r2SCAN+U+rVV10 predicts that monoclinic manganese tetrafluoride [P21/c] has a nearest neighbours (Mn–F) of 1.70 Å.
r²SCAN predicts that tetragonal RhPd6Pt [P4/mmm] has a width of hyperbolic range of 0.00 eV and a mean interband ε2 from 800 to 2500 nm of 54.
r²SCAN predicts that tetragonal Ba4HfNb9O18 [P4/mmm] has an electrons per atom (filled shells, O 2p) of 4.9 and a band centre from the Fermi level (filled shells, O 2p) of -5.54 eV.
r2SCAN+rVV10 gives triclinic C12H12F4I2N2 [P-1] a formation energy of -0.25 eV/atom.